{"formula": "La2Pd6B", "sg": "P-3m1", "xc": "DFT (r2SCAN)", "worst-axis ρ0λ [×10⁻¹⁶ Ω m²]": 31.7}
{"formula": "Mn2Fe2Co2GaAl", "sg": "P-4m2", "xc": "DFT (r2SCAN)", "theoretical bandgap energy [eV]": 0.00}
{"formula": "Ba2AuZnSn2", "sg": "P-6m2", "xc": "DFT (r2SCAN)", "volume per atom [Å^3/atom]": 32.1}
{"formula": "Mg14ZnFeO16", "sg": "P4/mmm", "xc": "r2SCAN+U shifted to the HSE06 gap", "refractive index perpendicular to the c axis at 589 nm": 1.78, "index of refraction for c-polarized light (589 nm)": 1.79}
{"formula": "YCoW2O8", "sg": "P2", "xc": "r2SCAN+U shifted to the HSE06 gap", "long-wavelength refractive index": 2.32, "high-frequency dielectric constant ε∞": 5.40, "refractive index n (λ = 589 nm)": 2.27, "optical anisotropy Δn in the long-wavelength limit": 0.114, "optical anisotropy Δn (589 nm)": 0.402, "direct optical absorption onset E_onset at 1 μm⁻¹ [eV]": 1.49}
{"formula": "Na4Au2SbAs", "sg": "Amm2", "xc": "DFT (r2SCAN)", "theoretical smallest same-k valence-to-conduction gap with SOC [eV]": 0.48}
{"formula": "ordered Hf0.5Ti0.5Au", "sg": "P4mm", "xc": "DFT (r2SCAN)", "worst-axis ρ0λ [×10⁻¹⁶ Ω m²]": 25.0}
{"formula": "Rb2PuSnSe4", "sg": "P2/m", "xc": "r2SCAN+rVV10", "occupation n_4p per Rb atom": 6.0, "mean energy of the filled rubidium 4p states measured from the valence band edge [eV]": -11.29, "occupation n_6d per Pu atom": 2.2, "occupation n_5f per Pu atom": 5.1, "mean energy of the filled plutonium 5f states measured from the valence band edge [eV]": -1.44, "occupation n_5s per Sn atom": 1.8}
{"formula": "Cs2ZrW3O12", "sg": "C2", "xc": "DFT (r2SCAN)", "11 component of the elastic stiffness tensor in Voigt notation [GPa]": 153, "12 component of the elastic stiffness tensor in Voigt notation [GPa]": 56.1, "13 component of the elastic stiffness tensor in Voigt notation [GPa]": 66.7, "22 component of the elastic stiffness tensor in Voigt notation [GPa]": 133, "23 component of the elastic stiffness tensor in Voigt notation [GPa]": 63.7, "33 component of the elastic stiffness tensor in Voigt notation [GPa]": 180}
{"formula": "Ba2GeSbTe5", "sg": "Cmc2_1", "xc": "r2SCAN+rVV10", "minimum Ge–Te interatomic distance [Å]": 2.63, "minimum Sb–Te interatomic distance [Å]": 2.87, "minimum Ba–Te interatomic distance [Å]": 3.47}
{"formula": "KLi6ZrO6", "sg": "R-3m", "xc": "DFT (r2SCAN)", "Li NQCC (absolute value) [MHz]": 0.216, "highest ν_NQR(Li) [MHz]": 0.109, "zz component of the Zr electric-field-gradient tensor in its principal axis system [×10²¹ V/m²]": 8.12, "η of the EFG at Zr": 0.00, "Zr NQCC (absolute value) [MHz]": 34.6, "highest ν_NQR(Zr) [MHz]": 10.4}
{"formula": "K3PmTb2Te6", "sg": "C2/m", "xc": "r2SCAN+rVV10 shifted to the HSE06 gap", "refractive index at 589 nm normal to the ab plane": 2.59, "refractive index along the b axis at 589 nm": 2.92, "refractive index at 589 nm for light polarized along a": 2.92}
{"formula": "C12H8N2O6S", "sg": "Pmn2_1", "xc": "r2SCAN+rVV10", "zz component of the N electric-field-gradient tensor in its principal axis system [×10²¹ V/m²]": -2.43, "η of the EFG at N": 0.05, "N NQCC (absolute value) [MHz]": 1.20, "highest ν_NQR(N) [MHz]": 0.916, "zz component of the S electric-field-gradient tensor in its principal axis system [×10²¹ V/m²]": 0.87, "η of the EFG at S": 0.31}
{"formula": "Cs2LiMo3F12", "sg": "R-3m", "xc": "r2SCAN+U", "net magnetization [μ_B/atom]": 0.50}
{"formula": "LiZnPS4", "sg": "I-4", "xc": "DFT (r2SCAN)", "modulus of rigidity (G) [GPa]": 16.9, "Young modulus [GPa]": 43.4, "Poisson's ratio": 0.29, "theoretical density [g/cm^3]": 2.57, "bulk modulus under hydrostatic loading [GPa]": 33.6, "elastic anisotropy (universal index)": 1.2}
{"formula": "Ni3In2Te2", "sg": "R-3m", "xc": "DFT (r2SCAN)", "interband imaginary permittivity ε″ at 0.5 eV": 47, "interband imaginary permittivity ε″ at 0.75 eV": 34, "interband imaginary permittivity ε″ at 1 eV": 24, "interband imaginary permittivity ε″ at 1.25 eV": 19, "interband imaginary permittivity ε″ at 1.5 eV": 17, "interband imaginary permittivity ε″ at 2 eV": 17}